DFT results

Formula & Case & Theory & Remark & Result & expt. \\
\hline
Fm-3m PbS(110) on I41/amd HfSiO4(100) & - & r2SCAN+rVV10 with HSE06 band edges & - & valence offset (film less substrate) 3.61 eV & - \\
monoclinic BaBiO$_{3}$(20$\bar{1}$)/trigonal PtS$_{2}$(0001) interface & - & r2SCAN+rVV10 & - & work of separation 0.35 J/m²; shortest distance across 3.11 Å; interface dipole -1.61 eV & - \\
crystalline Ti3Al on amorphous Al2O3 with 4.5 O/nm² between them & - & r2SCAN with HSE06 band edges & a learned potential made the glass; doubtful & hole barrier 4.809 eV & - \\
Ni(001) bonded to Al$_{2}$O$_{3}$(11$\bar{2}$0) (corundum type) & - & r2SCAN+rVV10 with HSE06 band edges & - & electron barrier 3.43 eV & Ni on Al2O3 (amorphous): Schottky barrier for electrons 2.9 eV (film, ALD oxide, Ni/Al2O3/Ni diodes, Fowler-Nordheim tunnelling) \\
tetragonal ZnSnAs$_{2}$(110) on cubic GaSb(110) & - & HSE06 & not checked against measurements & valence offset (film less substrate) -0.53 eV; conduction offset (film less substrate) -0.51 eV & - \\
trigonal BaMg$_{2}$P$_{2}$(0001)/hexagonal BaAgSb(0001) interface & - & r2SCAN+rVV10 & - & work of separation 0.43 J/m²; shortest distance across 2.91 Å; interface dipole 1.20 eV & - \\
Re(0001) on ZrC(001) (rock salt structure) & - & r2SCAN+rVV10 & - & work of separation 3.46 J/m²; work of adhesion (at most twice the metal's surface energy) 3.46 J/m²; contact angle 85 degrees; spacing 2.17 Å & - \\
Pbam Ca2SnO4(101) on P21/m ZrSe3(001) & - & r2SCAN+rVV10 & - & work of separation 0.36 J/m²; shortest distance across 2.95 Å; interface dipole 0.03 eV & - \\
cubic AlSb(110) on cubic GaSb(110) & - & r2SCAN+rVV10 with HSE06 band edges & this method missed its lab check & conduction offset (film less substrate) 0.45 eV & the interface of GaSb with AlSb: conduction band offset 0.487 eV (AlSb's edge is the higher, 300 K) \\
F as an interstitial at the interface of Al0.25Ga0.75N on GaN(0001) & 2.85×10¹⁴ per cm² & r²SCAN & - & energy relative to the main interface site (as an interstitial, in the interior of GaN) 0.15 eV; energy relative to the main interface site (as an interstitial, in the interface) 0.00 eV; energy relative to the main interface site (as an interstitial, in the interior of Al0.25Ga0.75N) 0.06 eV & - \\
cubic ZrC(100)/cubic PrHg(100) interface & - & r2SCAN+rVV10 & - & work of separation 2.18 J/m²; shortest distance across 2.60 Å; contact potential 0.92 eV & - \\
monolayer WSeTe stacked on monolayer PtTe$_{2}$ & - & r2SCAN+rVV10 with HSE06 band edges & this method failed a lab check: barrier for holes & hole barrier from the lower sheet into the upper 0.202 eV & - \\
interstitial hydrogen impurity at the interface between SiO$_{2}$ and 4H-SiC(0001) & 1.74×10¹⁴ per cm² & r²SCAN & includes band bending; an idealized interface; this method failed its lab check & potential step from the dopant (rise of SiO2's bands against SiC's) -0.19 eV & - \\
crystalline Zr$_{3}$VN$_{4}$/amorphous Al$_{2}$O$_{3}$ & - & r²SCAN & a learned potential made the glass; this method failed its lab check & effective work function 3.228 eV & - \\
GaAsSb (Sb content 37.5%)–In$_{0.3125}$Al$_{0.1875}$Ga$_{0.5}$As heterointerface, coherently strained to (001)-oriented InP & - & HSE06 with spin–orbit coupling & - & electron barrier from the first layer into the second -0.082 eV; hole barrier from the first layer into the second 0.406 eV; calculated first layer's gap 0.637 eV; calculated second layer's gap 0.961 eV & - \\
hexagonal GaS(0001) on rhombohedral RbSmS$_{2}$(0001) & - & r2SCAN+rVV10 with HSE06 band edges & 4f levels left out & valence offset (film less substrate) -1.88 eV; conduction offset (film less substrate) -2.69 eV & - \\